HSEsol run on cubic Sn2Pd (Fm-3m) finished: computed electronic band gap = 0.0 eV [experiment: Sn2Pd (phase not stated): band gap = 0 eV (a metal, no gap)]
DFT-LDA run on monoclinic NbNS (P21/c) finished: computed electronic band gap = 0.0 eV
HSEsol run on rhombohedral SnInAg2Sb2 (R3m), uniaxial strain ε = -1.5% along [0001] finished: computed electronic band gap = 0.0 eV
MGGAC run on tetragonal CuHfSi2 (P4/nmm), (001)-plane biaxial strain: +2.4%, cell clamped out of plane finished: computed electronic band gap = 0.0 eV
revM06 run on trigonal Zn4BeMgS6 (P3m1), lattice parameters set to MgBeZn4Se6 values finished: computed electronic band gap = 4.5 eV
HSE06 hybrid DFT run on alpha-tin monosulfide, (001)-plane biaxial strain: +3%, cell clamped out of plane finished: computed electronic band gap = 1.8 eV [experiment: unstrained SnS (Pnma): band gap = 1.08 eV (300 K, optical absorption)]
rVV10 run on MgAl2F8 (C2/m) finished: computed electronic band gap = 6.6 eV
HSE06+D3(BJ) run on Ti2SnS2Se4 (P3m1), on the lattice of Hf2SnS2Se4 finished: computed electronic band gap = 0.6 eV
DFT-LDA run on monoclinic Sb2SO6 (C2/c) (remark: doubtful: it relaxed to a cell whose proportions differ from the given one's by over 8%) finished: computed electronic band gap = 2.3 eV
HSE06 hybrid DFT run on RbK3Na2As2 (P3m1), -3% uniaxial strain along [11-20], other dimensions held finished: computed electronic band gap = 0.7 eV
DFT (PBEsol) run on OsPSb (Pmn21), on the lattice of OsAsSb finished: computed electronic band gap = 0.3 eV
HSE12+SOC run on tetragonal titanium monosilicide (TiSi) (P4/mmm), lattice parameters set to TiAl values finished: computed electronic band gap = 0.0 eV [experiment: unstrained TiSi (Pnma): band gap = 0 eV (metallic, no gap)]
vdW-DF3-opt2 run on rhombohedral BaTiO3 (R3m), +1.5% uniaxial strain along [11-20], other dimensions held finished: computed electronic band gap = 2.4 eV [experiment: unstrained BaTiO3 (P4mm): band gap = 3.4 eV (bulk)]
HSE06 hybrid DFT run on trigonal GaIn6YN8 (P3m1) finished: computed electronic band gap = 1.1 eV
DD-RSH-CAM run on MgBeGe2As2P2 (C2) finished: computed electronic band gap = 1.4 eV
HSE06 hybrid DFT run on WMoPt4 (P4/mmm), +2.4% uniaxial strain along [001] finished: computed electronic band gap = 0.0 eV
DFT (PBEsol) run on tetragonal NiMoGe2 (P4mm) finished: computed electronic band gap = 0.0 eV
SCAN0 run on ZnLa2SiO6 (R-3) finished: computed electronic band gap = 6.8 eV
HSE06 hybrid DFT run on tetragonal Al3BP4 (P-4m2) finished: computed electronic band gap = 1.7 eV
MS0 run on cubic Ir7Ni (Fm-3m) finished: computed electronic band gap = 0.0 eV
HSE06 hybrid DFT run on rhombohedral AlYPAs (R3m) finished: computed electronic band gap = 1.8 eV
HSE06 hybrid DFT run on orthorhombic BiLi2Rb4Sb (Amm2), uniaxial strain ε = +3% along [001] finished: computed electronic band gap = 1.0 eV
DFT (PBEsol) run on orthorhombic barium orthosilicate (Ba2SiO4) (Fddd) finished: computed electronic band gap = 4.0 eV
DSH run on orthorhombic ZnMg2O3 (Immm) finished: computed electronic band gap = 6.3 eV
HSE06 hybrid DFT run on tetragonal aluminum monoxycarbide (Al2CO) (I-42d), uniaxial strain ε = +1% along [100] finished: computed electronic band gap = 2.8 eV
MN15-L run on orthorhombic Al2InP2As (Imm2) finished: computed electronic band gap = 1.4 eV
HSE06 hybrid DFT run on orthorhombic calcium sulfate (CaSO4) (Cmcm) finished: computed electronic band gap = 7.6 eV
evGW0@r2SCAN run on HfSe2I2 (C2/m) finished: computed electronic band gap = 2.6 eV
HSE06 hybrid DFT run on ferroelectric lithium niobate, shear strain of +3.6% between the [0001] and [1-100] directions finished: computed electronic band gap = 5.0 eV [experiment: unstrained LiNbO3 (trigonal, R3c): band gap = 4.2 eV (single crystal)]
LMBJ run on 2H-molybdenum ditelluride, shear strain of +2.4% between the [11-20] and [0001] directions finished: computed electronic band gap = 0.9 eV [experiment: unstrained MoTe2 (2H, P63/mmc): band gap = 1.0 eV (indirect, bulk)]
r2SCAN+rVV10 run on monoclinic ScSb2Se2S2Br (C2/m), uniaxial strain ε = +1% along [010] finished: computed electronic band gap = 1.4 eV
HSE06 hybrid DFT run on orthorhombic ZnCd2S2Te (Imm2) finished: computed electronic band gap = 1.4 eV